Calculated properties

Compound; Symmetry; Method; Net moment [μB/atom]
Cu4CrFeSi2Se8; Amm2; r²SCAN; 0.5